First-principles data

compound; space group; case; functional; remark; result
TaW; No. 67; -; DFT-PBEsol; -; "N(E) within ~0.2 eV of EF 0.699 states/eV per atom; mean Fermi velocity ⟨vF⟩ 5.921 10⁵ m/s"
Be2Co4GaGe; R-3m; (11-20) surface, 7.7 Å film; DFT-PBEsol; -; N(E) within ~0.2 eV of EF 0.831 states/eV per atom
L11 NiCu; -; -; DFT-r2SCAN; doubtful; "N(E) within ~0.2 eV of EF 0.759 states/eV per atom; near-EF spin polarization -45.94 %; max. atomic spin moment ms 0.344 Bohr magnetons"
Zr5CN4; C2/m; (100) surface, 14.0 Å film; DFT-PBEsol; -; N(E) within ~0.2 eV of EF 0.322 states/eV per atom